Computed values

formula, space group, system, functional, remark, result
4H-carborundum, P63mc, "pair made of substitutional magnesium on the silicon site and substitutional vanadium on the silicon site, 4H polytype, charge 0, spin 1/2, on the hexagonal site of Si and the quasi-cubic site of Si, about C1 symmetry, nucleus: V with 4 C at 1.82 to 1.94 Å, part of the defect, 4.98 Å from the atom with the most spin", HSE06 hybrid DFT, transition-metal guests' couplings missed their lab check, isotropic ⁵¹V hyperfine coupling a 1.99 MHz; axial ⁵¹V hyperfine coupling b (A∥ = a + 2b) -0.67 MHz
gaseous SiPhCl2, -, name: dichloro(phenyl)silicon, G0W0@ωB97X-D3(BJ)//ωB97X-D3(BJ), not checked against measurements, "binding energy of occupied level 19 (counted from the highest, with levels of like energy grouped) 17.9 eV; binding energy of occupied level 20 (counted from the highest, with levels of like energy grouped) 20.0 eV; binding energy of occupied level 21 (counted from the highest, with levels of like energy grouped) 23.8 eV; binding energy of occupied level 22 (counted from the highest, with levels of like energy grouped) 25.1 eV; binding energy of occupied level 23 (counted from the highest, with levels of like energy grouped) 25.8 eV; binding energy of occupied level 24 (counted from the highest, with levels of like energy grouped) 26.7 eV"
tetragonal Al2SbAs, P-4m2, "point defect Rh_Al, ordered alloy", HSE06 hybrid DFT, -, "distance from the Rh atom to its nearest neighbour, As (charge +1) 2.41 Å; displacement of the Rh atom from the lattice site (charge +1) 0.25 Å; distance from the Rh atom to its nearest neighbour, As (charge 0) 2.40 Å; displacement of the Rh atom from the lattice site (charge 0) 0.36 Å; distance from the Rh atom to its nearest neighbour, As (charge -1) 2.45 Å; displacement of the Rh atom from the lattice site (charge -1) 0.27 Å"
MgF2(110), -, "reaction Mg* + 2 F* + 2 CH3CN(g) → Mg vacancy + MgF2(CH3CN)2(g) at a top Mg atom (originally bonded to 5 F), 1.58 nm² cell", ωB97M-V//r2SCAN+rVV10, not checked against measurements, overall reaction energy per atom removed 4.23 eV
cubic diindium trioxide, -, "Ga_In-F_i complex, charge 0, spin 1/2, on the In site with 6 O at a mean 2.18 Å, about C1 symmetry, nucleus: Ga with 6 O at 1.93 to 2.12 Å, part of the defect, 1.95 Å from the atom with the most spin", DD-PBE0 on HSE06 geometries, the isotropic part lacks core polarization, isotropic ⁶⁹Ga hyperfine coupling a -89.3 MHz; axial ⁶⁹Ga hyperfine coupling b (A∥ = a + 2b) -1.08 MHz
CH3C(O)CHCHCHCH adsorbed on Pt(111), -, -, optB88-vdW//rev-vdW-DF2, the same calculation in rev-vdW-DF2 missed its lab check, "formation energy (against CH4(g), H2O(g) and H2(g)) 5.31 eV"
α-cristobalite SiO2(101) surface with 2.4 OSi(CH3)3 and 2.4 OH groups per nm², -, "S atom (in a molecule with no bond to the surface; bonded to 3 O and C) of intact adsorbed MeSO3H, surface coverage 0.61 nm⁻²", HSE06 ΔSCF on r2SCAN+rVV10 geometries, "its lab check passed, but had no case like this; one of several forms of this termination", "core-level S 2p3/2 binding energy (from the vacuum level of the adsorbate-free surface, calibrated to one measured line) 173.92 eV"
F at the (11-23)[1-100] symmetric tilt grain boundary of hcp Ru, -, one impurity atom per 0.83 nm², RPBE, the same calculation in r2SCAN missed its lab check, segregation energy from a substitutional site in bulk Ru (negative if bound) (most stable site) -1.96 eV
amorphous In-Zn oxide (In:Zn = 1:5), -, "O atom (bonded to 2 In and 3 Zn; 3.36 Å from the defect) at interstitial H (charge -1; as a hydroxyl; nearest metals Zn at 2.5 Å, Zn at 2.5 Å, Zn at 2.6 Å, Zn at 2.7 Å and In at 2.9 Å)", r2SCAN meta-GGA, "such values missed their lab check; a learned potential made the glass; it may ionize in a larger cell; metals trap two of the electrons, and in HSE06 such forms are almost never as stable as charge +1; includes a lasting rearrangement of the glass", quadrupole coupling C_Q of ¹⁷O -1.69 MHz; field-gradient asymmetry η 0.86
the reaction Si2H6* → 2 SiH3* on Ni/Si-terminated NiSi(111) precovered with 2.6 PF3 per nm², -, 1.16 nm² cell, RPBE//rev-vdW-DF2, "the surface itself rearranges; the layer rearranges into a higher form than its reference, and a lower one may exist; the reactant is unbound in this method, so this means little", activation barrier from the adsorbed reactant 1.17 eV
substitutional C on an O site with added H near the amorphous SiO2/amorphous InGaZnO4 interface, -, "within non-crystalline InGaZnO4, 2.5 Å from interface no. 2", TASK, one site in one model; a metastable level in HSE06; includes a wider rearrangement of the stack; an unsure charge correction; the same calculation in HSE06 missed its lab check, transition level above valence band of amorphous InGaZnO4 (+4/+3) 1.02 eV
hexagonal SnAu, P63/mmc, "NiAs-type phase, stretched in the [0001] direction under uniaxial stress conditions", DFT (PBEsol), -, true tensile stress (at 1% tensile strain) 1.13 GPa; true tensile stress (at 2.5% tensile strain) 2.54 GPa; true tensile stress (at 5% tensile strain) 4.22 GPa; true tensile stress (at 6.2% tensile strain) 4.60 GPa; true tensile stress (at 7.5% tensile strain) 4.65 GPa; true tensile stress (at 8.8% tensile strain) 4.48 GPa
non-crystalline In–Ga–Zn oxide with [In]:[Ga]:[Zn] = 1:1:2, -, "O atom (of a hydroxyl; neighbours Ga at 1.85 Å (which has 4 O), Zn at 2.20 Å (4 O), In at 2.22 Å (5 O); H at 1.015 Å; 1.01 Å from the defect) at interstitial H (charge +1; as a hydroxyl; nearest metals Ga at 2.5 Å, In at 2.7 Å, Zn at 2.7 Å, Zn at 2.7 Å and Zn at 2.9 Å), broadened by 1 eV, energy scale aligned to the experimental peak of ZnO", LAK with a full core hole on r2SCAN geometries, not checked against measurements; a learned potential made the glass, peak cross-section of the O K-edge absorption (the only peak) 1.66 Mb
"Ta2O5 (amorphous, 4.7 surface OH per nm²)", -, "N atom (in C8H19N2Ta; bonded to C and Ta) of the adsorbed product of the step O-H* + O-Ta(NtBu)(NEt2)2* → (O)2Ta(NtBu)(NEt2)* + HNEt2 (earlier: Ta(NtBu)(NEt2)3 binds at O-H and loses NEt2 as HNEt2), surface coverage 0.79 nm⁻²", PBEsol ΔSCF on r2SCAN+rVV10 geometries, "not checked against measurements; one small patch, and a learned potential made the glass; the surface is metastable, as it has a lower form; the product may have lower forms", core-level N 1s binding-energy shift (relative to N bonded to C and Ta in gaseous Ta(NtBu)(NEt2)3) -0.57 eV
"gallium zinc oxide (amorphous, 5 Ga per 1 Zn)", -, "Zn atom (bonded to 4 O; 3.53 Å from the defect) at an O vacancy (charge 0; the missing O was bonded to 3 Ga; nearest metals Ga at 1.6 Å, Ga at 1.7 Å, Ga at 2.3 Å, Ga at 3.2 Å and Ga at 3.3 Å)", r2SCAN meta-GGA, such values missed their lab check; a learned potential made the glass; includes a lasting rearrangement of the glass, quadrupole coupling C_Q of ⁶⁷Zn -23.8 MHz; field-gradient asymmetry η 0.63
α-Al2O3, R-3c, "Ca on Al's site next to F on O's site, charge +1, spin 1/2, about C1 symmetry, nucleus: Al with 6 O at 1.85 to 1.97 Å, 1.87 Å from the atom with the most spin", HSE06 hybrid DFT, the isotropic part lacks core polarization, principal ²⁷Al hyperfine value (smallest in size) -10.3 MHz; principal ²⁷Al hyperfine value (middle in size) -12.2 MHz; principal ²⁷Al hyperfine value (largest in size) -12.9 MHz
"indium zinc oxide (amorphous, 1 In per 3 Zn)", -, "Zn atom (with a share of the trapped electrons; neighbours O at 2.00, 2.09 and 2.14 Å; nearest metal Zn at 2.47 Å; 1.85 Å from the defect) at an O vacancy holding one H (charge -1; as H on metal; the missing O was bonded to 1 In and 3 Zn; nearest metals Zn at 1.5 Å, Zn at 1.9 Å, In at 2.2 Å, Zn at 2.7 Å and Zn at 2.9 Å)", r2SCAN meta-GGA, "such values missed their lab check; a learned potential made the glass; it may ionize in a larger cell; metals trap two of the electrons, and in HSE06 such forms are almost never as stable as charge +1", quadrupole coupling C_Q of ⁶⁷Zn 42.0 MHz; field-gradient asymmetry η 0.20
gaseous BH2(SiH3), -, name: (silyl)borane, binary-encounter-Bethe (BEB) theory on G0W0 levels//ωB97X-D3(BJ), not checked against measurements, electron energy at the peak of the ionization cross section 60 eV
the aqueous cleavage of the Si-N bond of Si(OSiH3)2(NH2)-NHSiH3 (a cluster model of silicon oxynitride) by HF with H3PO4, -, "3 further explicit waters, etchant at 1 mol/L, its parts already together, associative path", r2SCAN-D4/SMD//B3LYP-D4, this method missed its lab check, "Gibbs energy of the reactant complex relative to the separated reactants (25 °C) -2.6 kJ/mol; Gibbs energy of the first transition state relative to the separated reactants (Si-O forms, 25 °C) 9.4 kJ/mol; Gibbs energy of the first intermediate relative to the separated reactants (adduct, 25 °C) -22.2 kJ/mol; Gibbs energy of the second transition state relative to the separated reactants (2 H transfers, 25 °C) -8.7 kJ/mol; Gibbs energy of the second intermediate relative to the separated reactants (adduct, 25 °C) -28.8 kJ/mol; Gibbs energy of the third transition state relative to the separated reactants (Si-F forms and H transfer, 25 °C) 2.6 kJ/mol"
monoclinic (P21/c) HfO2 with Si on 6.25% of the cation sites and Ti on 6.25% of the cation sites, -, "stress-free, one quasi-random Hf28Si2Ti2O64 cell", r2SCAN+rVV10, not checked against measurements; the polar phase is strongly distorted; a more distorted form of the stress-free monoclinic phase is lower, energy relative to the polar Pca21 phase -30.0 meV per formula unit
monoclinic gallium sesquioxide, -, "Be_Ga-H_i complex, charge +1, spin 1/2, on the Ga site with 4 O at a mean 1.84 Å, about C1 symmetry, nucleus: Ga with 6 O at 1.91 to 2.11 Å, 2.11 Å from the atom with the most spin", PBEsol on HSE06 geometries, -, quadrupole coupling eQVzz/h of ⁶⁹Ga 12.1 MHz; net spin on the atom (in its Voronoi cell) -0.005 electrons
clean c-TaN(100) with a distorted structure, -, "Cl atom (bonded to Ta of the surface; one of 2 alike) of reacted SOCl2 (split into OS (on Ta) and 2 × Cl (on Ta)), surface coverage 0.65 nm⁻²", r2SCAN+rVV10, "the thin slab distorts; the surface is metastable, as it has a lower form; other products may be lower", bond length Cl-Ta (to the surface) 2.38 Å; height above the adsorbate-free surface's top heavy atom 1.8 Å
excess Ir atom in non-crystalline Ta2O5, -, "energetically preferred site of each cell, arithmetic mean over cells", r2SCAN+rVV10 on r2SCAN geometries, not checked against measurements; a learned potential made the glass, transition level above valence band (+3/+2) 1.92 eV; transition level above valence band (+2/+1) 1.95 eV; transition level above valence band (+1/-1) 2.63 eV
an O vacancy holding one H in amorphous Ga-Zn oxide (Ga:Zn = 2:1), -, "charge +1, with H bonded to Ga at 1.55 Å, Ga at 2.17 Å, and 2.42 Å from the nearest O", r2SCAN meta-GGA, a learned potential made the glass; this method's wavenumbers just missed their lab check, highest harmonic wavenumber of H 1926 cm-1; Bader charge of H -0.38 e
wurtzite AlN, P63mc, "Ag on Al's site, net spin 1 μB at charge -1 and 0 μB at charge -2", HSE06 hybrid DFT, "the carrier changes its orbital on the way; from an extrapolated curve; such barriers missed their lab check, and real ones can be far lower", classical capture barrier from the configuration-coordinate curves (hole capture at charge -2) 1.08 eV
non-crystalline In–Ga–Zn oxide with [In]:[Ga]:[Zn] = 10:1:1, -, "O atom (bonded to 2 In, 1 Ga and 1 Zn; 3.21 Å from the defect) at an O vacancy (charge +2; the missing O was bonded to 2 In and 1 Zn; nearest metals Zn at 1.7 Å, In at 2.5 Å, In at 2.6 Å, In at 3.4 Å and In at 3.5 Å)", r2SCAN meta-GGA, "not checked against measurements; a learned potential made the glass; without the cell's charged background, about 0.2 eV higher per unit of positive charge; with the core hole its sign may differ", initial-state O 1s binding-energy shift (relative to its element's mean in the defect-free film) -0.10 eV; initial-state O 1s binding-energy shift (relative to the same atom without the defect) 0.17 eV
glassy SiO_x at x = 1.5 (Si44O66 structural model), -, "reaction Si-Si + HCl → Si-Cl + H-Si of one molecule with one Si-Si bond, average of 3 typical bonds", PBE0-D3(BJ) on r2SCAN+rVV10 geometries, the same calculation in r2SCAN+rVV10 missed its lab check on reaction energies; the glass is a bond-switching model; many such bonds gave no path, "reaction energy (from the free gas and the empty glass, negative if favourable) 0.02 eV"
zircon (ZrSiO4), -, "P_Si-V_Si complex, charge 0, spin 1/2, about Cs symmetry, nucleus: Si with 4 O at 1.62 to 1.64 Å, 4.32 Å from the atom with the most spin, mean of 2 alike", HSE06 hybrid DFT, the isotropic part lacks core polarization, principal ²⁹Si hyperfine value (smallest in size) 0.32 MHz; principal ²⁹Si hyperfine value (middle in size) 0.69 MHz; principal ²⁹Si hyperfine value (largest in size) 0.73 MHz
"GaP:Si (F-43m, [Si] = 1.5×10²¹ cm⁻³, 6.25% of the P sublattice)", -, "periodic dopants in the neutral charge state, lattice vectors of the r2SCAN-relaxed undoped host, spin-orbit effects omitted", r2SCAN meta-GGA, not checked against measurements, number of free holes per dopant 1
hexagonal molybdenum monocarbide (MoC), P-6m2, "solute Sn atoms, chemical-potential range limited by precipitation of the pure elements or by vacancies forming spontaneously, without other compounds as competing phases", optB86b-vdW on r2SCAN geometries, not checked against measurements, "equilibrium activation energy of diffusion as an interstitial, from its most stable site (Mo-rich) 9.04 eV; equilibrium activation energy of diffusion as an interstitial, from its most stable site (C-rich) 9.49 eV"
rock-salt lead monoselenide, -, "point defect Ta_i, dopant-favourable growth limit, μ_Ta − μ_Ta(elemental) = -0.4 eV", r2SCAN+rVV10 with HSE06 band edges, a lower state may be missing; an unsure finite-size correction; not checked against measurements, formation energy with Fermi level at valence band top (charge +5) 0.22 eV; formation energy with Fermi level in mid gap 2.02 eV
unpassivated clean InN(10-10) surface, -, "reaction N2H4(g) → N2H3* + H* (dissociative adsorption; N2H3 goes to the In atom and H to the N atom) at two bonded surface atoms (bare In and bare N), 1.61 nm² surface cell", r2SCAN+rVV10, not checked against measurements, adsorption energy before reaction (negative if bound) -1.92 eV; reaction energy (from the separated reactants to the product) -2.84 eV